formula & system & theory & remark & result \\
\hline
Ni adatom on Si-terminated fluorite NiSi2(111) & lowest-energy termination, no surface reconstruction & RPBE + transition-state theory with r2SCAN vibrations & the same calculation in r2SCAN missed its lab check on pure metals' adatoms; which defect holds an off-stoichiometry is unsure; a lower path may exist; this ideal face wouldn't be stable in equilibrium & log10 of the surface mass-transport diffusivity δD in cm³/s at 100 °C (stoichiometric crystal) -39.9; log10 of the surface mass-transport diffusivity δD in cm³/s at 300 °C (stoichiometric crystal) -28.8; log10 of the surface mass-transport diffusivity δD in cm³/s at 400 °C (stoichiometric crystal) -25.8 \\
the Ca vacancy on Ca/Si-terminated CrB-type CaSi(001) & ideal cut & RPBE + transition-state theory with r2SCAN vibrations & the same calculation in r2SCAN missed its lab check on pure metals' adatoms; its lowest form is Si vacancy plus Si on Ca's site; may not be converged with the cell's size; this ideal face wouldn't be stable in equilibrium & log10 of the surface mass-transport diffusivity δD in cm³/s at 100 °C (along [100], stoichiometric crystal) -41.3; log10 of the surface mass-transport diffusivity δD in cm³/s at 300 °C (along [100], stoichiometric crystal) -30.1; log10 of the surface mass-transport diffusivity δD in cm³/s at 400 °C (along [100], stoichiometric crystal) -27.0 \\
V_Ti at the Si/Ti-terminated C49 TiSi₂(001) surface & unreconstructed surface & PBEsol + transition-state theory with r2SCAN vibrations & the same calculation in r2SCAN missed its lab check on pure metals' adatoms; a lower path may exist; a lower form of the defect may exist; may not be converged with the cell's size; this ideal face wouldn't be stable in equilibrium & log10 of the surface mass-transport diffusivity δD in cm³/s at 100 °C (along [100], stoichiometric crystal) -52.8; log10 of the surface mass-transport diffusivity δD in cm³/s at 300 °C (along [100], stoichiometric crystal) -37.1; log10 of the surface mass-transport diffusivity δD in cm³/s at 400 °C (along [100], stoichiometric crystal) -32.7 \\
the Ir vacancy on Ir/Si-terminated MnP-type IrSi(010) & ideal cut & RPBE + transition-state theory with r2SCAN vibrations & the same calculation in r2SCAN missed its lab check on pure metals' adatoms; the perfect crystal would probably distort at 0 K; a lower path may exist; this ideal face wouldn't be stable in equilibrium; the crystal distorts easily, so it may depend on the cell; may not be converged with the cell's size & log10 of the surface mass-transport diffusivity δD in cm³/s at 100 °C (along [100], stoichiometric crystal) -33.0; log10 of the surface mass-transport diffusivity δD in cm³/s at 300 °C (along [100], stoichiometric crystal) -25.1; log10 of the surface mass-transport diffusivity δD in cm³/s at 400 °C (along [100], stoichiometric crystal) -22.9 \\